Simulation summary

- rutile O2Sn in No. 136, Ca(Sn) defect, charge -1, spin 1/2, about Cs symmetry, nucleus: Sn with 6 O at 1.96 to 2.14 Å, 2.14 Å from the atom with the most spin: DD-PBE0 on HSE06 geometries (remark: the isotropic part lacks core polarization) isotropic component of the tin-119 hyperfine tensor 111 MHz, axial component b of the tin-119 hyperfine tensor (A∥ = A_iso + 2b) 5.56 MHz